rVV10 run on PuI3 in Cmcm, sheet, 2 layers (remark: doubtful) finished: work function = 5.48 eV
r²SCAN run on tetragonal AuCu2Zn in I-4m2, (100) facet, 5.6 Å thick film finished: work function = 4.54 eV